DFT results

formula	space group	case	theory	remark	result
B2 PdIn	-	iron-for-palladium substitution, 1 out of 16	MS-B86bl	doubtful	net μ_spin per cell 2.067 Bohr magnetons
MgVO3	No. 63	(110) face, 18.6 Å thick film	r2SCAN	-	ionization potential (IP) 4.47 eV